Within harmonic transition-state theory on rev-vdW-DF2, the reaction Mo((CH3)3CNH)((CH3)3CN)(NH)* → Mo((CH3)3CN)2(NH)* + H* on Mo/N-terminated β-Mo2N(001) (remark: this method missed its lab check on barriers) is found to have a lg(k_fwd/s⁻¹) at 200 °C of 4.0, a lg(k_fwd/s⁻¹) at 300 °C of 5.7, a lg(k_fwd/s⁻¹) at 400 °C of 6.8 and a lg(k_rev/s⁻¹) at 300 °C, site-normalised, unit coverages of 1.7.

Within TASK, an O vacancy with added H near the interface of amorphous Al2O3 on amorphous InGaZnO4 (6.6 Å into the amorphous InGaZnO4 from interface 2) (remark: one site in one model; the glass itself may hold the carrier; the passivant doesn't stay bonded at the defect; includes a wider rearrangement of the stack; the same calculation in HSE06 missed its lab check) is found to have a thermodynamic transition level ε(+3/+1) relative to the valence band maximum of amorphous InGaZnO4 of 1.91 eV.

The reaction Hf(NMe2)4 → HfC8H24N4(H)* (in which the surface's O-H bond parts, with what it took from the surface in brackets; Hf(NMe2)4 = tetrakis(dimethylamido)hafnium) at a full inhibitor layer of CF3COOH (bound by CF3COOH + OH* → C2O2F3* + H2O; 4.2 per nm²), less one molecule per cell, on amorphous HfO2 film surface with an areal OH density of 6.7/nm² (lateral cell area 1.19 nm², under 10 Pa of gas) was studied in transition-state theory on r2SCAN+rVV10 (remark: not checked against measurements; from a constrained structure, not a true saddle; one patch of a glass that a learned potential made; the product can fall back, so it assumes a further step that takes 1 s; with estimated vibrations), where its log10 of the net turnover frequency in s⁻¹ at 150 °C, neglecting competing reactions equals -7.1, its log10 of the net turnover frequency in s⁻¹ at 250 °C, neglecting competing reactions equals -9.7 and its log10 of the net turnover frequency in s⁻¹ at 350 °C, neglecting competing reactions equals -11.5.

substitutional N at the O site in a-InGaZnO with In:Ga:Zn = 4:2:3 (where the host O had bonds of 2.08 Å to Zn and 2.11, 2.18 and 2.21 Å to In, Fermi level at the bottom of the conduction band, with respect to 1/2 N2 and 1/2 O2) was studied in HSE06 (relaxed in HSE06) (remark: a learned potential made the glass; not checked against measurements, and a related check on crystals missed; one site in one model), where its formation energy in charge state +1 equals 5.81 eV, its formation energy in charge state 0 equals 4.96 eV and its formation energy in charge state -1 equals 4.26 eV.

In on Zn's site next to Sn on Zn's site in wurtzite ZnO [P63mc] (charge +1, atom: Sn with 4 O at 2.06 to 2.20 Å, part of the defect) was studied in PBEsol ΔSCF on r2SCAN geometries (remark: such values missed their lab check, which had only other elements; less sure, as charge may have moved towards the hole), where its Sn 3d core-level shift with respect to Sn_Zn in the +2 charge state equals -1.55 eV.

gaseous NH2I (name: iodoamine) was studied in binary-encounter-Bethe (BEB) theory on Hartree-Fock orbitals with an ωB97M-V threshold (remark: not checked against measurements), where its σ_max (total electron-impact ionization) equals 7.75 Å² and its electron energy at the ionization cross section maximum equals 62 eV.

the gas-phase dissociation GeH2Br⁺ → GeH2⁺ (as loosely held pieces) + Br was studied in ωB97M-V//ωB97X-D3(BJ) (remark: not checked against measurements), where its dissociation energy at 0 K equals 3.23 eV.

The reaction [I]* + Hf(NMe2)4 → NMe2* + [I]Hf(NMe2)3 (Hf(NMe2)4 = tetrakis(dimethylamido)hafnium) at a full inhibitor layer of iodoethane (bound by EtI → C2H5* + I*; 2.7 per nm²), less one molecule per cell, on clean (111) facet of Cu (lateral cell area: 1.48 nm²) was studied in rev-vdW-DF2//r2SCAN+rVV10 (remark: not checked against measurements), where its E_TS relative to the separated reactants equals 0.33 eV, its activation energy from the adsorbed state equals 1.24 eV, its ΔE_r for forming the adsorbed products from the non-interacting reactants equals -0.08 eV and its reaction energy between isolated reactants and isolated products equals 0.64 eV.